Crystal, Space group, Method, Remark, Surface energy [J/m2]
(010) triclinic Sr8Sn7AsO24 surface, P1, r²SCAN, may be polar, 1.2